## rhombohedral ordered CdSe0.5Te0.5 (R3m, no. 160), -3.6% isotropic strain within the (0001) plane
DFT (PBEsol) results
volume: 30 Å³/atom

## trigonal vanadium tin selenide (VSn2Se6) (P-3m1, no. 164)
DFT-LDA results
formation energy: -0.4 eV/atom

## hexagonal hafnium nitride (P-6m2, no. 187), under 5 GPa
DFT (PBEsol) results
density: 13.99 g/cm³
mean distance to the nearest neighbour: 2.263 Å
shortest distance from Hf to another atom: 2.263 Å
measured: HfN (Fm-3m) at ambient pressure: density = 13.8 g/cm³

## cubic NaSbP2 (Fd-3m, no. 227)
DFT (PBEsol) results
remark: doubtful
lowest optical phonon at the zone centre (negative if imaginary): -143.4 cm⁻¹

## tetragonal cadmium scandium telluride (CdSc2Te4) (I-4, no. 82), uniaxial [001] strain of -1.5%
r2SCAN meta-GGA results
mean transverse strain: 0.594 %

## orthorhombic ZnCd2STe2 (Imm2, no. 44), (001) biaxial strain, ε_∥ = +2%, ε_⊥ = 0
HSE06@PBE results
theoretical band gap: 1.4 eV

## hexagonal ordered Ta0.5Nb0.5Co3 (P-6m2, no. 187), (0001) biaxial strain, ε_∥ = +2.4%, ε_⊥ = 0
PET-MAD-S 1.6 (machine-learned potential) results
energy relative to the unstrained cell: 21.75 meV/atom
mean in-plane stress, positive in tension: 11.80 GPa

## HfVO4 (P-4m2)
DFT (PBEsol) results
remark: doubtful
mean distance to the nearest neighbour: 1.976 Å